DFT results

According to r²SCAN, a Cu2Mo4O13(010) slab [P-1, No. 2] has an ionisation energy of 6.62 eV.

At the r²SCAN level, a Mg4O18Si7(110) slab [Cccm, No. 66] shows an ionisation energy of 6.09 eV.

According to r²SCAN+rVV10, a Be4CdTe5(210) slab [I-4, No. 82] has an ionisation energy of 5.55 eV.

According to r²SCAN, a BiCdO6Sb(0001) slab [P312, No. 149] has an ionisation energy of 7.63 eV.

At the r²SCAN+U level, a Ni2O8PbV2(0001) slab [R-3, No. 148] shows an ionisation energy of 6.72 eV.

According to r²SCAN+rVV10, a Pd2S3(001) slab [Pmmn, No. 59] has an ionisation energy of 5.11 eV.

According to r²SCAN+rVV10, a P2Ra2S6(0001) slab [P-3m1, No. 164] has an ionisation energy of 5.55 eV.

At the r²SCAN level, a GeO4Zr(100) slab [I41/amd, No. 141] shows an ionisation energy of 7.57 eV.

According to r²SCAN, a LaNbO4(012) slab [P21/c, No. 14] has an ionisation energy of 6.78 eV.

At the r²SCAN level, a CuNiO2(001) slab [I41/amd, No. 141] shows an ionisation energy of 4.94 eV.

According to r²SCAN, an O4TaTi(100) slab [I41md, No. 109] has an ionisation energy of 4.30 eV.

At the r²SCAN level, the (102) surface of CaCdO2 [Pnma] shows an ionisation energy of 4.17 eV.

At the r²SCAN level, an AgAu2InO6Sc2(31-2) slab [C2/m, No. 12] shows an ionisation energy of 5.31 eV.

At the r²SCAN+rVV10 level, an ordered In0.75Ga0.25P(114) slab [P-4m2, No. 115] shows an ionisation energy of 5.45 eV.

At the r²SCAN level, a HfMgS6Y2(11-2) slab [P21/c, No. 14] shows an ionisation energy of 6.13 eV.

At the r²SCAN level, a CuO3Ta(120) slab [Pnma, No. 62] shows an ionisation energy of 5.42 eV.

According to r²SCAN, the (401) surface of Nd8O9Se3 [P21/m] (remark: 4f levels left out) has an ionisation energy of 4.77 eV.

At the r²SCAN level, an AgBa2P(10-14) slab [R-3m, No. 166] shows an ionisation energy of 3.46 eV.

At the r²SCAN+rVV10 level, a BClS(100) slab [Pnma, No. 62] shows an ionisation energy of 6.81 eV.

According to r²SCAN, an AcAlN2(100) slab [P21/c, No. 14] has an ionisation energy of 2.30 eV.

At the r²SCAN+rVV10 level, an AsBeK(11-24) slab [P63/mmc, No. 194] shows an ionisation energy of 3.69 eV.

According to r²SCAN+rVV10, the (100) facet of tolovkite (IrSSb) has an ionisation energy of 5.15 eV.

According to r²SCAN+rVV10, the (100) surface of Nd6CuW2O13Cl5 [P-1] (remark: 4f levels left out) has an ionisation energy of 4.92 eV.

At the r²SCAN+rVV10 level, a TlI-type SSn(010) slab shows an ionisation energy of 4.33 eV. In the lab, SSn (Pnma) shows an ionisation energy of 4.71 eV (single crystal, 300 K, XPS).

According to r²SCAN+rVV10, a Se4Te2W3(001) slab [Cmcm, No. 63] has an ionisation energy of 5.10 eV.

According to r²SCAN+rVV10, a Hg3S2Se4Zn3(001) slab [P-421m, No. 113] has an ionisation energy of 5.35 eV.

At the r²SCAN level, the (120) surface of Y2TeO6 [P212121] shows an ionisation energy of 6.24 eV.

At the r²SCAN+rVV10 level, a CuRb2Te4V(001) slab [Fddd, No. 70] shows an ionisation energy of 4.24 eV.

According to r²SCAN, a GeMgO6Y2(112) slab [P21/c, No. 14] has an ionisation energy of 6.66 eV.

According to r²SCAN, a beta-BiF3(011) slab has an ionisation energy of 7.46 eV.

At the r²SCAN+rVV10 level, an As2BaSn2(0001) slab [R-3m, No. 166] shows an ionisation energy of 4.11 eV.

According to r²SCAN, an O9Ta2Zn4(0001) slab [P-3c1, No. 165] has an ionisation energy of 6.22 eV.